DFT results

compound & space group & case & method & remark & result \\
\hline
MgSc2Pd3 & No. 123 & +3.6% axial strain along [110] at fixed cross-section & DFT-HSE06 & - & energy relative to the unstrained structure 12.04 meV per atom; σ_uniaxial (tensile > 0) 5.650 GPa \\
Li2Tl2STe3 & C2 & +0.5% biaxial strain in the (001) plane & DFT-PBEsol & - & energy relative to the unstrained structure 0.180 meV per atom; ⟨σ∥⟩ (tension positive) 0.189 GPa \\
SrMg3SnN4 & No. 8 & (001) biaxial strain, ε = +2.25% & rMS-RPBEl & - & energy relative to the unstrained structure 6.144 meV per atom; ⟨σ∥⟩ (tension positive) 3.061 GPa \\
NiCoO2 & No. 166 & (0001) biaxial strain, ε∥ = +3.6%, ε⊥ = 0 & MACE-MPA-0 (machine-learned potential) & - & energy relative to the unstrained structure 15.97 meV per atom; ⟨σ∥⟩ (tension positive) 4.705 GPa \\
eta-AuSn4 & No. 68 & (010) biaxial strain, ε = -1.6% & DFT-HSE06 & doubtful & energy relative to the unstrained structure 2.572 meV per atom \\
TiAuIn & No. 216 & (001) biaxial strain, ε = +3% & DFT-PBEsol & - & energy relative to the unstrained structure 16.32 meV per atom; ⟨σ∥⟩ (tension positive) 4.334 GPa \\
BeHg4Se5 & No. 82 & (001) biaxial strain, ε∥ = +2%, ε⊥ = 0 & PET-OMAD-S (machine-learned potential) & - & energy relative to the unstrained structure 6.991 meV per atom; ⟨σ∥⟩ (tension positive) 2.076 GPa \\
HgGa4P4Se & R3m & +0.75% biaxial strain in the (0001) plane & PET-MAD-S 1.6 (machine-learned potential) & - & energy relative to the unstrained structure 1.136 meV per atom; ⟨σ∥⟩ (tension positive) 1.119 GPa \\
ScGaN2 & P3m1 & -1.5% uniaxial strain along [1-100] & PET-MAD-S 1.6 (machine-learned potential) & - & energy relative to the unstrained structure 1.639 meV per atom; σ_uniaxial (tensile > 0) -2.677 GPa \\
InGa2N2As & No. 44 & (001) biaxial strain, ε∥ = +1.5%, ε⊥ = 0 & MACE-MPA-0 (machine-learned potential) & doubtful: it relaxed to a cell whose proportions differ from the given one's by over 8% & energy relative to the unstrained structure 3.826 meV per atom; ⟨σ∥⟩ (tension positive) 2.443 GPa \\
Y2O2Se & P-3m1 & -3% uniaxial strain along [11-20] & DFT-r2SCAN & - & energy relative to the unstrained structure 8.069 meV per atom; σ_uniaxial (tensile > 0) -4.939 GPa \\
Tl2CdZnF6 & P4/mmm & -1.2% biaxial strain in the (001) plane & DFT-r2SCAN & - & energy relative to the unstrained structure 2.015 meV per atom; ⟨σ∥⟩ (tension positive) -1.762 GPa \\